Computed values

HSE06-D3//r²SCAN+rVV10 predicts that CF adsorbed on the fluorinated m-HfO₂(1̄11) surface with a surface F density of 18.3 nm⁻² (molecular adsorbate, areal density 0.76 nm⁻²) (remark: not checked against measurements; the surface is metastable, as it has a lower form; at best metastable, as a reacted form is lower in r2SCAN+rVV10; a bond of the surface opens) has an E_slab+ads − E_slab − E_ads,free of -1.17 eV.